Calculated properties

crystal, space group, method, directionally averaged hole effective mass (harmonic mean) [m0]
Br₂CuNa, "R3̄m, no. 166", LDA, 1.266